{"formula": "NbZr3C2N2", "sg": "R-3m", "xc": "optB86b-vdW", "mean density of states in a window of roughly ±0.4 eV centred on E_F [states/eV per atom]": 0.317}
{"formula": "SnIn4Mg4", "sg": "I4/mmm", "case": "In_Mg⁰, simulation box of 27 atoms", "xc": "r2SCAN meta-GGA", "mean density of states in a window of roughly ±0.4 eV centred on E_F [states/eV per atom]": 0.381}
{"formula": "niobium gallium carbide MAX phase", "sg": "P63/mmc", "case": "O_C, sublattice concentration 1/8", "xc": "HSE06 hybrid DFT", "mean density of states in a window of roughly ±0.4 eV centred on E_F [states/eV per atom]": 0.340}
{"formula": "Pt7CaBa2B2", "sg": "C2/m", "xc": "DFT (PBEsol)", "mean density of states in a window of roughly ±0.4 eV centred on E_F [states/eV per atom]": 0.237}
{"formula": "Al4Pd3PtLa2", "sg": "P-4m2", "case": "Si_Al (site 2 of 3), sublattice concentration 1/16", "xc": "HSE06 hybrid DFT", "mean density of states in a window of roughly ±0.4 eV centred on E_F [states/eV per atom]": 0.572}
{"formula": "SnPdRh2", "sg": "I4/mmm", "xc": "OFR2", "mean density of states in a window of roughly ±0.4 eV centred on E_F [states/eV per atom]": 1.114}
{"formula": "Pt5Mn", "sg": "C2/m", "xc": "DFT (PBEsol)", "remark": "not the ground state", "mean density of states in a window of roughly ±0.4 eV centred on E_F [states/eV per atom]": 1.109, "electron spin polarization in an energy window around E_F [%]": 24.33, "Hill shear modulus [GPa]": 82.59, "Young's modulus (Voigt–Reuss–Hill average) [GPa]": 223.5, "maximum site-projected spin moment [Bohr magnetons]": 3.718, "Poisson's ratio ν_H in the Hill approximation": 0.353}
{"formula": "Sr2AuZn3", "sg": "Fmmm", "case": "neutral Zn vacancy (site 2 of 2), 36-atom cell", "xc": "r2SCAN meta-GGA", "mean density of states in a window of roughly ±0.4 eV centred on E_F [states/eV per atom]": 0.594}
{"formula": "Nb6RuAu", "sg": "Pm-3", "case": "Ag substituting for Au, 1 in 4", "xc": "r2SCAN meta-GGA", "mean density of states in a window of roughly ±0.4 eV centred on E_F [states/eV per atom]": 0.762}
{"formula": "Ca5Sr2Ba5", "sg": "C2/m", "case": "Vac_Sr⁰, simulation box of 36 atoms", "xc": "DFT (PBEsol)", "mean density of states in a window of roughly ±0.4 eV centred on E_F [states/eV per atom]": 1.508}
{"formula": "MgSc2Zn", "sg": "P4mm", "xc": "OFR2", "mean density of states in a window of roughly ±0.4 eV centred on E_F [states/eV per atom]": 0.951}
{"formula": "InAu3Pd3Sb", "sg": "Pm", "xc": "MS1", "mean density of states in a window of roughly ±0.4 eV centred on E_F [states/eV per atom]": 0.414, "ΔH_mix relative to Pd6InSb (P-6m2) and Au6InSb (P-6m2) [meV atom⁻¹]": -33.75}
{"formula": "VMo3S5Se3", "sg": "P3m1", "case": "neutral vanadium-on-Mo antisite defect (site 2 of 3), simulation box of 36 atoms", "xc": "HSE06+D3(BJ)", "mean density of states in a window of roughly ±0.4 eV centred on E_F [states/eV per atom]": 0.100, "electron spin polarization in an energy window around E_F [%]": -10.52, "cell spin magnetic moment [Bohr magnetons]": 3.338, "maximum site-projected spin moment [Bohr magnetons]": 1.111}
{"formula": "Pd2ScY", "sg": "Fm-3m", "case": "Y_Sc⁰, simulation box of 32 atoms", "xc": "DFT-LDA", "mean density of states in a window of roughly ±0.4 eV centred on E_F [states/eV per atom]": 0.702}
{"formula": "TiNb2Ta3C6", "sg": "P1", "case": "Vac_C⁰ (site 1 of 6), simulation box of 24 atoms", "xc": "HISS", "mean density of states in a window of roughly ±0.4 eV centred on E_F [states/eV per atom]": 0.250}
{"formula": "Ta3TiMg3N8", "sg": "R-3m", "case": "Mg_i⁰, simulation box of 30 atoms", "xc": "DFT (PBEsol)", "mean density of states in a window of roughly ±0.4 eV centred on E_F [states/eV per atom]": 0.243}